According to r2SCAN with HSE06's shift, amorphous Ta58La42 oxide (remark: a learned potential made the glass) has a calculated Tauc gap of 4.966 eV and a refractive index at 633 nm of 2.062.
According to r2SCAN with HSE06's shift, amorphous Al0.5Hf0.5Ox (remark: a learned potential made the glass) has a calculated Tauc gap of 5.721 eV and a refractive index at 633 nm of 1.912.
At the r2SCAN with HSE06's shift level, amorphous Si0.39Al0.33Sr0.28Ox (remark: a learned potential made the glass) shows a calculated Tauc gap of 5.998 eV and a refractive index at 633 nm of 1.595.
At the r2SCAN with HSE06's shift level, amorphous Si0.54P0.29Ba0.17Ox (remark: a learned potential made the glass) shows a calculated Tauc gap of 7.031 eV and a refractive index at 633 nm of 1.540.
At the r2SCAN with HSE06's shift level, amorphous Ge10Se54Te36 (remark: a learned potential made the glass; this method failed a lab check: Tauc gap, between like materials) shows a calculated Tauc gap of 0.890 eV.
According to r2SCAN with HSE06's shift, amorphous ZrTeOx (Zr:Te = 39:61) (remark: a learned potential made the glass) has a calculated Tauc gap of 3.737 eV and a refractive index at 633 nm of 2.110.
At the r2SCAN with HSE06's shift level, amorphous Ge–As–Se (6 at.% Ge, 19 at.% As and 75 at.% Se) (remark: a learned potential made the glass; this method failed a lab check: Tauc gap, between like materials) shows a calculated Tauc gap of 1.607 eV.
According to r2SCAN with HSE06's shift, amorphous Al0.47B0.29Ti0.24Ox (remark: a learned potential made the glass) has a calculated Tauc gap of 4.271 eV and a refractive index at 633 nm of 1.801.
According to r2SCAN with HSE06's shift, amorphous Al0.6Si0.26K0.14Ox (remark: a learned potential made the glass) has a calculated Tauc gap of 5.730 eV and a refractive index at 633 nm of 1.553.
According to r2SCAN with HSE06's shift, amorphous Sn0.55Si0.28In0.17Ox (remark: a learned potential made the glass) has a calculated Tauc gap of 2.821 eV and a refractive index at 633 nm of 1.921.
According to r2SCAN with HSE06's shift, amorphous Si64Al36 oxynitride with 52% N (remark: a learned potential made the glass) has a calculated Tauc gap of 5.031 eV and a refractive index at 633 nm of 1.823.
At the r2SCAN with HSE06's shift level, amorphous Hf79Zr14Ta7 oxide (remark: a learned potential made the glass) shows a calculated Tauc gap of 5.234 eV and a refractive index at 633 nm of 2.127.
At the r2SCAN with HSE06's shift level, amorphous Hf0.57Ta0.43Ox (remark: a learned potential made the glass) shows a calculated Tauc gap of 5.010 eV and a refractive index at 633 nm of 2.069.
According to r2SCAN with HSE06's shift, amorphous Si0.64Sr0.36Ox (remark: a learned potential made the glass) has a calculated Tauc gap of 6.217 eV and a refractive index at 633 nm of 1.602.
At the r2SCAN with HSE06's shift level, amorphous Hf0.57Al0.31Zr0.12Ox (remark: a learned potential made the glass) shows a calculated Tauc gap of 5.410 eV and a refractive index at 633 nm of 2.012.
At the r2SCAN with HSE06's shift level, amorphous GeTiSiOx (Ge:Ti:Si = 45:40:15) (remark: a learned potential made the glass) shows a calculated Tauc gap of 4.541 eV and a refractive index at 633 nm of 1.854.
At the r2SCAN with HSE06's shift level, amorphous Zr0.63Y0.37Ox (remark: a learned potential made the glass) shows a calculated Tauc gap of 5.249 eV and a refractive index at 633 nm of 2.112.
At the r2SCAN with HSE06's shift level, amorphous Si88Mg12 oxynitride with 77% N (remark: a learned potential made the glass) shows a calculated Tauc gap of 4.660 eV and a refractive index at 633 nm of 1.924.
According to r2SCAN with HSE06's shift, amorphous Al0.59Y0.28Hf0.13Ox (remark: a learned potential made the glass) has a calculated Tauc gap of 5.895 eV and a refractive index at 633 nm of 1.824.
At the r2SCAN with HSE06's shift level, amorphous Zr75Al13Ti12 oxide (remark: a learned potential made the glass) shows a calculated Tauc gap of 4.519 eV and a refractive index at 633 nm of 2.157.
According to r2SCAN with HSE06's shift, amorphous Hf0.44Nb0.3Zr0.16Ta0.1Ox (remark: a learned potential made the glass) has a calculated Tauc gap of 4.401 eV and a refractive index at 633 nm of 2.151.
According to r2SCAN with HSE06's shift, amorphous Sb31As12Se52Te5 (remark: a learned potential made the glass; this method failed a lab check: Tauc gap, between like materials) has a calculated Tauc gap of 1.325 eV.
According to r2SCAN with HSE06's shift, amorphous In–As–Se (9 at.% In, 34 at.% As and 57 at.% Se) (remark: a learned potential made the glass; this method failed a lab check: Tauc gap, between like materials) has a calculated Tauc gap of 1.518 eV.
At the r2SCAN with HSE06's shift level, amorphous Zr0.57Al0.43Ox (remark: a learned potential made the glass) shows a calculated Tauc gap of 5.366 eV and a refractive index at 633 nm of 2.006.
According to r2SCAN with HSE06's shift, amorphous B66Zr22Si12 oxynitride with 17% N (remark: a learned potential made the glass) has a calculated Tauc gap of 4.758 eV and a refractive index at 633 nm of 1.761.
According to r2SCAN with HSE06's shift, amorphous Si0.75P0.18Al0.07Ox (remark: a learned potential made the glass) has a calculated Tauc gap of 7.761 eV and a refractive index at 633 nm of 1.476.
At the r2SCAN with HSE06's shift level, amorphous hafnium zirconium oxynitride (Hf0.91Zr0.09O1.106N0.596) (remark: a learned potential made the glass) shows a calculated Tauc gap of 3.476 eV and a refractive index at 633 nm of 2.393.
According to r2SCAN with HSE06's shift, amorphous Hf-Zr-O (cation ratio Hf:Zr = 62:38) (remark: a learned potential made the glass) has a calculated Tauc gap of 5.202 eV and a refractive index at 633 nm of 2.118.
At the r2SCAN with HSE06's shift level, amorphous silicon calcium oxynitride (Si0.63Ca0.37O0.815N0.543) (remark: a learned potential made the glass) shows a calculated Tauc gap of 5.116 eV and a refractive index at 633 nm of 1.788.
At the r2SCAN with HSE06's shift level, amorphous Ta0.58Nb0.34Ti0.08Ox (remark: a learned potential made the glass) shows a calculated Tauc gap of 4.265 eV and a refractive index at 633 nm of 2.133.
According to r2SCAN with HSE06's shift, amorphous TiSiOx (Ti:Si = 70:30) (remark: a learned potential made the glass) has a calculated Tauc gap of 4.283 eV and a refractive index at 633 nm of 2.059.
According to r2SCAN with HSE06's shift, amorphous La0.49Hf0.32Al0.19Ox (remark: a learned potential made the glass) has a calculated Tauc gap of 5.489 eV and a refractive index at 633 nm of 1.997.